Calculated properties

r2SCAN+rVV10//rev-vdW-DF2 gives the reaction Ru(EtCp)* + H* → Ru* + EtCpH* on Ru(10-11) (EtCpH: 1-ethylcyclopentadiene) (remark: this method puts whole depositions too far uphill) a ΔE_rxn (species adsorbed separately) of 0.54 eV.
optB88-vdW//rev-vdW-DF2 gives the reaction Mo(PhMe)2* + O* → Mo(PhMe)* + cyclo[C(CH3)(O)CHCHCHCHCH]* on Mo(110) (remark: this method puts whole depositions too far uphill) a ΔE_rxn (species adsorbed separately) of -1.38 eV.